Calculated properties

formula & symmetry & functional & volume [Å³/atom] \\
\hline
Sc3Mg3In2 & P4/mmm, #123 & r2SCAN+rVV10 & 22.4 \\
InAsO3 & R3m & HSE06+D3 & 15.2 \\